With vdW-DF-C09, we obtain for scandium at the zirconium position in C15 ZrV2 (1 in 8) (remark: doubtful: it includes the strain energy of another functional's geometry) a ΔE_sub of 0.85 eV.
With optB88-vdW, we obtain for lanthanum at the barium position in barium phosphide Ba3P in P-31m, trigonal (1 in 18) (remark: doubtful: it includes the strain energy of another functional's geometry) a ΔE_sub of 0.44 eV.
With r2SCAN, we obtain for bismuth at the titanium position in 1T-TiS2 (under +1% of biaxial strain in the (0001) plane, 1 in 9) (remark: doubtful: it includes the strain energy of another functional's geometry) a ΔE_sub of 5.26 eV.
With AM05, we obtain for iodine at the tellurium position in pyrite-type RhTe2 (1 in 16) (remark: doubtful: it includes the strain energy of another functional's geometry) a ΔE_sub of 0.78 eV.